Computed values

DFT-PBEsol run on Cd3Be2Se4Te in Imm2 finished: electron effective mass m* = 0.12 m₀
DFT-HSE06 run on Y3CoAl3Si2 in P-62m finished: DOS near E_F (about ±0.2 eV) = 0.187 states/eV per atom, shear modulus (VRH average) = 81.03 GPa, Young's modulus (Voigt–Reuss–Hill average) = 192.0 GPa, stiffness matrix element C11 = 184.9 GPa, stiffness matrix element C12 = 45.29 GPa, stiffness matrix element C13 = 65.31 GPa
MACE-MPA-0 (machine-learned potential) run on TaCoAgAl in F-43m (remark: without LO-TO splitting) finished: highest phonon wavenumber at q = 0 (without LO–TO splitting) = 243 cm-1
DFT-PBEsol run on Y2Si2O7 in P21/m, +0.5% biaxial strain parallel to (010) finished: hole effective mass m_h* harmonically averaged over directions = 4.403 m₀, E(ε) − E(0) = 0.249 meV per atom, average in-plane stress (tensile positive) = 0.854 GPa
DFT-r2SCAN run on beta-Ge3N4 in P63/m, +3.6% shear strain between [1-100] and [11-20] (remark: doubtful: two programs disagree under PBEsol) finished: hole effective mass m_h* harmonically averaged over directions = 6.773 m₀
DFT-PBEsol run on CoAs2O6 in P-31m finished: incompressibility = 170 GPa
BLYP run on YZn3Al2 in Cmmm (remark: doubtful: it includes the strain energy of another functional's geometry) finished: ΔE_f = -0.36 eV atom⁻¹
AM05 run on AlB2-type MnB2, +3.38% shear deformation between [1-100] and [0001] finished: net magnetization = 0.00 μB per atom; vs lab value: unstrained MnB2 (AlB2 type, P6/mmm): saturation moment per atom 0.0833 μB (bulk magnetic measurements)